Computed values

We ran r2SCAN with independent particles and HSE06's gap, where absorption reaches 1 per μm on ZrSnO₄ in P2/c, monoclinic (remark: by direct transitions alone, 0.18 eV above the indirect gap) and found that its threshold energy hν for an absorption coefficient of 1 per micron is 5.43 eV.

We ran r2SCAN, harmonic on Ti₂MnB₂ in P4/mbm, tetragonal and found that its r2SCAN frequency of the lowest optical mode at Γ (negative values denote imaginary frequencies) is 177 cm-1, its r2SCAN wavenumber of the highest optical mode at Γ excluding the non-analytical term is 762 cm-1, its DFT (r2SCAN) frequency of the lowest-lying period-doubling lattice mode (imaginary taken as negative) is 155 cm-1, its largest imaginary phonon frequency (r2SCAN, given as negative, 0 if none) is 0 cm-1, its r²SCAN maximum phonon frequency ω_max is 762 cm-1 and its average phonon frequency (r2SCAN) is 404 cm-1.

When NaScRh2 in Fm-3m (spin-orbit: if heavy) is calculated with r2SCAN with the coupling to phonons, the Sommerfeld coefficient γ (r2SCAN, SOC-corrected where applicable) is 5.34 mJ/(mol K²).

We ran r2SCAN on the (0 1 0) surface plane of GdSn in Cmcm, orthorhombic and found that its surface energy per unit area is 0.80 J/m2.